Q: What does RPBE//rev-vdW-DF2 give for *CH3CH2OH → *CH2CH2OH + *H on Mo(110) predosed with chlorine to 8.9 atoms nm⁻² (slab area 1.12 × 10⁻¹⁴ cm² per cell) (remark: the layer rearranges into a higher form than its reference, and a lower one may exist)?
A: The reverse activation barrier from the separately adsorbed products is 0.36 eV and the energy of the transition state relative to the gas-phase reactant is 2.82 eV.

Task: estimate the r2SCAN-D4//ωB97X-D3(BJ) result for the gas-phase ion-pair formation e⁻ + Hdmae → NMe2⁺ (rearranged) + CH2CH2OH⁻ + e⁻ (parent molecule: 2-dimethylaminoethanol) (remark: not checked against measurements).
Answer: thermochemical threshold energy at 0 K 8.53 eV

Q: What does r²SCAN give for an O atom (bonded to 1 In and 2 Ga; 3.48 Å from the defect) at interstitial H (charge -1; as a hydroxyl; nearest metals Ga at 2.4 Å, In at 2.7 Å, Ga at 3.0 Å, Ga at 3.3 Å and Ga at 3.4 Å) in amorphous oxide with a metal composition of In:Ga:Zn = 1:4:1 (remark: such values missed their lab check; a learned potential made the glass; metals trap two of the electrons, and in HSE06 such forms are almost never as stable as charge +1; includes a lasting rearrangement of the glass)?
A: The quadrupole coupling C_Q of ¹⁷O is 5.86 MHz and the field-gradient asymmetry η is 0.50.

Q: What does rev-vdW-DF2 give for the band of the symmetric C-H stretch of CH2 bonded to C and Zn (one mode per cell) at the reacting site before the step ZnEt* → Zn* + Et* (earlier: ZnEt2 dissociates at its bond to Et) on bare Ru(0001) (1.0 nm² cell) (remark: such values missed their lab check in r2SCAN+rVV10)?
A: The harmonic wavenumber is 2934 cm-1.

Q: What does ωB97M-V//ωB97X-D3(BJ) give for the gas-phase abstraction Co(Me-amd)2 + CH3 → Co(CH3NC(CH3)NCH2)(Me-amd) + CH4 (Me-amd: N,N'-dimethylacetamidinate)?
A: The Eckart tunneling factor at the highest transition state (100 °C) is 6.1, the Eckart tunneling factor at the highest transition state (200 °C) is 2.8, the Eckart tunneling factor at the highest transition state (300 °C) is 1.9 and the Eckart tunneling factor at the highest transition state (400 °C) is 1.6.

Q: What does RPBE on r2SCAN geometries give for molybdenum diffusing by the vacancy mechanism in ScAl (Pm-3m, cubic) (on the Al sublattice, in a pair with one Al vacancy) (remark: the same calculation in r2SCAN missed its lab check; the whole cell distorts, so it may depend on the cell's size; an upper bound)?
A: The activation energy of diffusion at a fixed vacancy concentration is 2.73 eV.

Task: estimate the ωB97M-V//ωB97X-D3(BJ) result for the gas-phase abstraction Co(EtCp)2 + OH → Co(cyclo[C(CHCH3)CHCHCHCH])(EtCp) + H2O (remark: this method missed its lab check on transition metals' reaction enthalpies).
Answer: reaction enthalpy at 298 K -127.7 kJ/mol, Gibbs energy of reaction at 100 °C and 1 bar -135.2 kJ/mol, Gibbs energy of reaction at 200 °C and 1 bar -136.6 kJ/mol, Gibbs energy of reaction at 300 °C and 1 bar -137.9 kJ/mol and Gibbs energy of reaction at 400 °C and 1 bar -139.1 kJ/mol

Task: estimate the PBEsol on HSE06 geometries result for the gallium–sulfur complex (GaSi–SC) in 4H-SiC (4H polytype, charge 0, spin 1/2, on the hexagonal site of C and the hexagonal site of Si, about C1 symmetry, nucleus: Si with 3 C at 1.83 to 1.84 Å and 1 S at 2.19 Å, with the most spin) (remark: may not be the lowest state of this charge; the cell is far too small for this state; sensitive to the k-mesh; the isotropic part lacks core polarization).
Answer: isotropic ²⁹Si hyperfine coupling a -22.0 MHz and axial ²⁹Si hyperfine coupling b (A∥ = a + 2b) -11.5 MHz

Q: What does r2SCAN molecular dynamics give for the recoil ejection of O from the surface of bare bixbyite Y2O3(111) (kick 25° from the outward normal at a random open azimuth to the O atom, which has 3 O-Y bonds to the surface and is outermost, 1.94 nm² cell at 0 K, one trajectory after a recoil of 12.43 eV)?
A: The magnetic moment within the O's atomic spheres (at 52.48 fs) is 1.08 μB and the magnetic moment within the O's atomic spheres (at 64.73 fs) is 1.13 μB.

Q: What does transition-state theory with Eckart tunneling on ωB97M-V//ωB97X-D3(BJ) give for MoO2I2 + SiH2Cl2 → MoO2(SiHCl2)I + HI (silylation, gas phase) (remark: not checked against measurements)?
A: The log10 of the rate constant in cm³ molecule⁻¹ s⁻¹ (100 °C, high-pressure limit) is -37.4, the log10 of the rate constant in cm³ molecule⁻¹ s⁻¹ (200 °C, high-pressure limit) is -32.6, the log10 of the rate constant in cm³ molecule⁻¹ s⁻¹ (300 °C, high-pressure limit) is -29.5 and the log10 of the rate constant in cm³ molecule⁻¹ s⁻¹ (400 °C, high-pressure limit) is -27.2.

Task: estimate the r2SCAN ΔSCF on HSE06 geometries result for a Si atom (bonded to 4 N at 1.64 to 1.81 Å; 1.6 Å from the defect's centre; 4.3 Å into the amorphous Si3N4 from the interface at the N face (000-1) of Al0.25Ga0.75N) at an N dangling bond (backed by two Si) (charge -1; 3.5 Å into the amorphous Si3N4 from the interface at the N face (000-1) of Al0.25Ga0.75N) in a stack of Al0.25Ga0.75N capped with Si3N4 on its polar surfaces (remark: atoms' shifts narrowly missed their lab check; one small model of the interface; the frozen core made Si's shifts 12% too large in test molecules).
Answer: core-level Si 2p binding-energy shift (relative to the mean line inside the amorphous Si3N4 without the defect) -1.04 eV

Q: What does DD-PBE0 on HSE06 geometries give for the lanthanum–tantalum complex (LaZr–TaHf) in HfZrO4 (Pc, monoclinic) (polar orthorhombic phase, Hf and Zr in alternate (001) planes, charge -1, spin 1/2, about C1 symmetry, nucleus: Zr with 7 O at 2.04 to 2.26 Å, 3.45 Å from the atom with the most spin) (remark: not checked against measurements)?
A: The quadrupole coupling eQVzz/h of ⁹¹Zr is -13.3 MHz.

Task: estimate the HSE06 on r2SCAN geometries result for an O atom (bonded to 2 In, 1 Ga and 1 Zn; 3.01 Å from the defect) at an O vacancy holding one H (charge -1; as H on metal; the missing O was bonded to 2 In and 1 Ga; nearest metals Ga at 1.7 Å, In at 1.8 Å, In at 2.2 Å, Ga at 3.1 Å and Ga at 3.4 Å) in amorphous oxide with a metal composition of In:Ga:Zn = 3:2:1 (remark: such values missed their lab check; a learned potential made the glass; it may ionize in a larger cell; metals trap two of the electrons, and in HSE06 such forms are almost never as stable as charge +1).
Answer: quadrupole coupling C_Q of ¹⁷O -2.72 MHz

Q: What does r2SCAN+rVV10 give for Sr-Hf co-doped wurtzite AlN with 12.5% Sr and 12.5% Hf on the cation sites (stress-free, Al36Sr6Hf6N48 SQS supercell, one configuration)?
A: The volume per cation site is 23.92 Å³, the c/a ratio is 1.578 and the mean internal parameter u is 0.3859.

Q: What does TASK on r2SCAN geometries give for ZnSe (F-43m) with 6.25% of the Se atoms replaced by Cl (1.4×10²¹ cm⁻³) (periodically doped with neutral impurities, r2SCAN cell parameters from before doping, excluding SOC) (remark: not checked against measurements; the sampled k-points may miss some valleys)?
A: The Fermi level above the conduction band edge is 1.211 eV.

Task: estimate the HSE result for the fluorine–vacancy complex (FO–VO) in hexagonal La2O3 (most stable geometry for each charge state) (remark: the supercell may bias an open shell's anisotropy; not checked against measurements).
Answer: change in formation energy at a hydrostatic volume change of -1.5% (charge -1, Fermi level at the valence band top) 68 meV, change in formation energy at a hydrostatic volume change of +1.5% (charge -1, Fermi level at the valence band top) -82 meV, change in formation energy at -2% biaxial strain in the (001) plane (charge -1, Fermi level at the valence band top) 156 meV, change in formation energy at +2% biaxial strain in the (001) plane (charge -1, Fermi level at the valence band top) -320 meV, change in formation energy at -1% strain under uniaxial stress along [100] in the most favourable orientation (charge -1, Fermi level at the valence band top) -36 meV and change in formation energy at +1% strain under uniaxial stress along [100] in the most favourable orientation (charge -1, Fermi level at the valence band top) -46 meV

Task: estimate the r²SCAN result for the L12 Al3Sc Σ5 (310)[001] symmetric tilt boundary with Mo replacing Al (with 0.95 solute atoms per square nanometre).
Answer: shortest Mo-Al distance 2.56 Å, shortest Mo-Sc distance 3.09 Å and expansion normal to the boundary, relative to the clean one -0.01 Å

Task: estimate the rev-vdW-DF2 result for the reaction Co(tmeda)Cl2* → Co(tmeda)Cl* + Cl* on Co/Si-terminated CoSi(100) precovered with 5.1 CH3 per nm² (1.56 nm² cell, tmeda: tetramethylethylenediamine) (remark: this method missed its lab check on clean surfaces' barriers; the barrier may be too high, as the path starts above the reactants' lowest state; the clean surface was searched harder than the layer; it binds differently on the clean surface).
Answer: energy of the transition state less that on the clean surface, both relative to the gas 2.54 eV

Q: What does r2SCAN+rVV10 give for the band of the antisymmetric Mo-Cl stretch of Cl bonded to Mo (mixed with the motion of the slab's own bonds; 2 modes per cell) at the reacting site after the step Si-H* + MoOCl4 → Si-MoOCl3* + HCl on Si(100)-(2×1) with the dangling bond of each dimer atom saturated by H (computational cell 1.2 nm² in area) (remark: the product may have lower forms)?
A: The mean length of the stretching bonds is 2.310 Å and the Cartesian force constant between the bond's two atoms (along the bond) is 9.6 eV/Å².

Q: What does r2SCAN ΔSCF on r2SCAN+rVV10 geometries give for a surface Co atom (bonded to 9 Co, and to P of the adsorbate; 0.1 Å above the adsorbate-free surface's top heavy atom) beside intact adsorbed PH3 on pristine Co(0001) (adsorbed at a surface density of 1.19 × 10¹⁴ per cm²) (remark: its lab check passed, but had no case like this; its calibration, in a metal, may not carry over; at best metastable, as a reacted form is lower; about the mean of a spin-split line)?
A: The core-level Co 2p3/2 binding energy (from the Fermi level, calibrated to one measured line) is 778.36 eV.

Task: estimate the harmonic transition-state theory on RPBE//rev-vdW-DF2 result for the elementary step CH3CH2I(ad) → C2H5(ad) + I(ad) on acac-modified Rh(111) (ligand density 1.9 nm⁻²) (1.57 nm² cell, acac: acetylacetonate) (remark: the reactant is unbound in this method, so this means little).
Answer: log10 of the forward rate constant in s⁻¹ (200 °C) 6.4, log10 of the forward rate constant in s⁻¹ (300 °C) 7.5 and log10 of the forward rate constant in s⁻¹ (400 °C) 8.4

Q: What does r²SCAN give for the gallium–vacancy complex (GaZn–VZn) in ZnO (overall spin moment 2 μB when the defect charge is +1, 1 μB when it is 0) (remark: less sure for a partly filled level; one charge would lose its carrier to a band; such barriers missed their lab check, and real ones can be far lower)?
A: The Marcus capture barrier (electron capture at charge +1) is 1.36 eV, the classical capture barrier from the configuration-coordinate curves (hole capture at charge 0) is 0.13 eV and the Marcus capture barrier (hole capture at charge 0) is 0.13 eV.

Q: What does HSE give for Sc on Al's site in Al2SbAs (P-4m2) (an ordered alloy)?
A: The distance from the Sc atom to its nearest neighbour, As (charge 0) is 2.62 Å and the displacement of the Sc atom from the lattice site (charge 0) is 0.17 Å.

Q: What does rev-vdW-DF2 give for the reaction W((CH3)3CN)2(N(CH3)2)2(g) + 12 O3(g) → W(s) + 12 CO(g) + 15 H2(g) + 2 N2(g) + 12 O2(g) (remark: this method missed its lab check, putting depositions too far uphill)?
A: The electronic reaction energy is -18.57 eV, the reaction free energy with each gas at 1 bar (200 °C) is -40.81 eV, the reaction free energy with each gas at 1 bar (300 °C) is -44.71 eV and the reaction free energy with each gas at 1 bar (400 °C) is -48.60 eV.

Task: estimate the HSE06 on r2SCAN geometries result for an O atom (bonded to 2 In and 1 Ga; 2.81 Å from the defect) at an O vacancy with one H 2.8 Å away (charge -1; as H on metal; the missing O was bonded to 3 In; the metals nearest to the vacant site are In at 1.6 Å, In at 1.8 Å, In at 2.3 Å, In at 3.2 Å and Ga at 3.6 Å) in amorphous oxide with a metal composition of In:Ga:Zn = 3:1:1 (remark: such values missed their lab check; a learned potential made the glass; it may ionize in a larger cell; metals trap two of the electrons, and in HSE06 such forms are almost never as stable as charge +1).
Answer: quadrupole coupling C_Q of ¹⁷O 4.19 MHz

Task: estimate the r2SCAN+rVV10 result for antipolar orthorhombic HfO2 (space group Pbca) in which lanthanum and yttrium substitute for 3.12% and 3.12% of the cations, respectively, and 1.56% of the oxygen sites are left empty to compensate (stress-free, Hf30LaYO63 SQS supercell, one configuration) (remark: not checked against measurements).
Answer: energy relative to the polar Pca21 phase -17.7 meV per formula unit

Q: What does LAK on r2SCAN geometries give for an O atom (bonded to 2 In and 1 Zn; to 2 In and 2 Zn without the defect; 2.73 Å from the defect) at an O vacancy with one H 2.5 Å away (charge -1; as H on metal; the missing O was bonded to 2 In and 2 Zn; the metals nearest to the vacant site are In at 1.6 Å, In at 1.9 Å, In at 2.5 Å, Zn at 2.5 Å and Zn at 2.8 Å) in amorphous oxide with a metal composition of In:Ga:Zn = 5:1:6 (remark: such values missed their lab check; a learned potential made the glass; it may ionize in a larger cell; metals trap two of the electrons, and in HSE06 such forms are almost never as stable as charge +1; includes a lasting rearrangement of the glass)?
A: The quadrupole coupling C_Q of ¹⁷O is 2.36 MHz.

Task: estimate the r²SCAN result for BP (F-43m) with 3.12% of the P atoms replaced by Si (1.3×10²¹ cm⁻³) (periodically doped with neutral impurities, r2SCAN cell parameters from before doping, excluding SOC) (remark: not checked against measurements).
Answer: shift of the valence band edge on doping (aligned at the host's cores) 0.162 eV, spectral weight kept by the valence band edge 95 %, share of the valence band edge on Si 3.4 %, shift of the conduction band edge on doping (aligned at the host's cores) 0.073 eV, spectral weight kept by the conduction band edge 99 % and share of the conduction band edge on Si 0.9 %

Task: estimate the DD-PBE0 on HSE06 geometries result for the sulfur–strontium complex (SO–SrHf) in monoclinic HfO2 (charge -1, spin 1/2, on the O site with 3 Hf at a mean 2.08 Å, about C1 symmetry, nucleus: Hf with 6 O at 2.02 to 2.21 Å and 1 S at 2.49 Å, 2.49 Å from the atom with the most spin) (remark: this charge is never the stable one; the isotropic part lacks core polarization).
Answer: isotropic ¹⁷⁷Hf hyperfine coupling a -11.9 MHz and axial ¹⁷⁷Hf hyperfine coupling b (A∥ = a + 2b) -0.65 MHz

Task: estimate the HSE result for an O vacancy in amorphous In-Ga-Mg oxide (In:Ga:Mg = 1:1:1) (mean over 4 sites with 1 In + 2 Ga + 1 Mg around the O site) (remark: a learned potential made the glass; probably too shallow; leaves out levels buried in the valence band).
Answer: filled Kohn-Sham defect level relative to the conduction band minimum (charge 0) -1.90 eV

Task: estimate the RPBE//r2SCAN+rVV10 result for the removal of one surface atom as AlF3(g) on HF-exposed fluorinated α-Al2O3(0001) (starting surface 15.3 bridging F/nm², HF uptake 4.4 per nm²) (periodic surface cell, 1.37 nm² in area) (remark: not checked against measurements; a rebuilt layer, which a real surface needn't reach; an upper bound).
Answer: removal energy (at the easiest site found, with any ligands taken from the surface) 1.78 eV

Task: estimate the RPBE + transition-state theory with r2SCAN vibrations result for the Si adatom on Mo/Si-terminated C11b MoSi2(110) (ideal cut) (remark: the same calculation in r2SCAN missed its lab check on pure metals' adatoms; this ideal face wouldn't be stable in equilibrium).
Answer: log10 of the defect's own diffusion coefficient in cm²/s at 300 °C (along [-110]) -8.2